Simulation summary

LDA predicts that Ga3InPSb3 in #156 (cell parameters taken from InGa3PAs3) has a density of states within about 0.2 eV of the Fermi level of 0.132 states/eV per atom.

mBEEF predicts that MgAgAl4 in C2/m (+2.4% biaxial strain in the (001) plane) has a density of states within about 0.2 eV of the Fermi level of 0.337 states/eV per atom, an energy relative to the unstrained cell of 3.297 meV/atom and a mean in-plane stress, positive in tension of 0.818 GPa.

optB88-vdW predicts that Ir2Mg3 in P-3m1 has a density of states within about 0.2 eV of the Fermi level of 0.960 states/eV per atom.

PBEsol gives ZrTiGe2Si2 in #22 a density of states within about 0.2 eV of the Fermi level of 0.358 states/eV per atom, a shear modulus (Hill average) of 100.4 GPa, a Young's modulus (Hill average) of 241.1 GPa, a Drude plasma energy (mean over directions) of 5.120 eV, a resistivity times mean free path, ρλ (mean over directions) of 13.15 10⁻¹⁶ Ω m² and a Poisson's ratio (Hill average) of 0.201.

LDA gives Pt7Al in Fm-3m (on the lattice of Ir7Al) (remark: doubtful) a density of states within about 0.2 eV of the Fermi level of 0.996 states/eV per atom.

r²SCAN predicts that AgPdHf4 in #65 has a density of states within about 0.2 eV of the Fermi level of 0.499 states/eV per atom.

LDA predicts that CdSnS2 in #156 (cell parameters taken from SnHgS2) (remark: doubtful: it relaxed to a cell whose proportions differ from the given one's by over 8%) has a density of states within about 0.2 eV of the Fermi level of 0.199 states/eV per atom and a mean Fermi velocity of 3.579 10⁵ m/s.

vdW-DF2 gives CuIr2W in #139 a density of states within about 0.2 eV of the Fermi level of 0.426 states/eV per atom and a mean Fermi velocity of 5.969 10⁵ m/s.

r²SCAN predicts that TaRh2Zn in Pmmm has a density of states within about 0.2 eV of the Fermi level of 0.497 states/eV per atom, a mean Fermi velocity of 4.839 10⁵ m/s, a Drude plasma energy (mean over directions) of 5.198 eV and a resistivity times mean free path, ρλ (mean over directions) of 10.44 10⁻¹⁶ Ω m².

HISS+SOC predicts that TaN in P-62m (+1.6% biaxial strain in the (0001) plane, other dimensions held) has a density of states within about 0.2 eV of the Fermi level of 0.064 states/eV per atom, an energy relative to the unstrained cell of 14.86 meV/atom and a mean in-plane stress, positive in tension of 12.93 GPa.

optB86b-vdW gives MoVNb2 in #225 a density of states within about 0.2 eV of the Fermi level of 1.257 states/eV per atom and a mean Fermi velocity of 4.874 10⁵ m/s.

r²SCAN gives FeCuSb in #129 (remark: doubtful: two programs disagree under PBEsol) a density of states within about 0.2 eV of the Fermi level of 0.380 states/eV per atom.

LDA gives AlZnNi3Y in #10 (cell parameters taken from CaNi3ZnAl) a density of states within about 0.2 eV of the Fermi level of 0.697 states/eV per atom.

HSE12s gives CrTi4 in #87 a density of states within about 0.2 eV of the Fermi level of 0.746 states/eV per atom.

PBEsol predicts that V2TiSb in #40 has a density of states within about 0.2 eV of the Fermi level of 1.355 states/eV per atom.

LDA (VWN) gives VHfS2Te2 in #187 (cell parameters taken from HfMoS2Te2) a density of states within about 0.2 eV of the Fermi level of 0.581 states/eV per atom, a spin polarisation near the Fermi level of 11.37 % and a largest spin moment on one atom of 0.683 μB.

PBEsol gives NiAgYB2C in #119 a density of states within about 0.2 eV of the Fermi level of 0.486 states/eV per atom, a shear modulus (Hill average) of 66.08 GPa, a Young's modulus (Hill average) of 175.6 GPa, an elastic constant C11 of 245.6 GPa, an elastic constant C12 of 154.8 GPa and an elastic constant C13 of 105.3 GPa.

PBEsol predicts that NaPVO4 in #82 (cell parameters taken from NaBVO4) has a density of states within about 0.2 eV of the Fermi level of 0.558 states/eV per atom, a spin polarisation near the Fermi level of 100 % and a largest spin moment on one atom of 2.139 μB.

PBEsol gives NiRaBr6 in #166 a density of states within about 0.2 eV of the Fermi level of 0.410 states/eV per atom, a shear modulus (Hill average) of 9.69 GPa, a Young's modulus (Hill average) of 25.76 GPa, an elastic constant C11 of 33.73 GPa, an elastic constant C12 of 16.52 GPa and an elastic constant C13 of 19.31 GPa.

PBEsol predicts that Ga2AlPBi2 in #119 has a density of states within about 0.2 eV of the Fermi level of 0.062 states/eV per atom.

mBEEF gives Sc2Ni2GeSi in P-6m2 (on the lattice of Nd2Ni2GeSi) a density of states within about 0.2 eV of the Fermi level of 0.959 states/eV per atom.

HSE06 predicts that Nb2W5 in R-3m has a density of states within about 0.2 eV of the Fermi level of 0.350 states/eV per atom.

r²SCAN gives Cd2AuHf in #216 a density of states within about 0.2 eV of the Fermi level of 0.367 states/eV per atom and a mean Fermi velocity of 6.697 10⁵ m/s.

AM05 predicts that ZnPd3Al2 in #123 has a density of states within about 0.2 eV of the Fermi level of 0.337 states/eV per atom.